[r2SCAN+rVV10] Sc2TiIr5B2 (P4/mbm): bulk modulus B = 259 GPa
[r2SCAN] ScNiIrSi3 (I4/mmm): volume = 15 A^3/atom
[r2SCAN] chalcopyrite LiInSe2, (110)-oriented surface: surface energy = 0.5 J m-2
[r2SCAN] Pr5Si4 (P41212), no spin (remark: 4f moments left out): total magnetic moment per atom = 0.0 μ_B/atom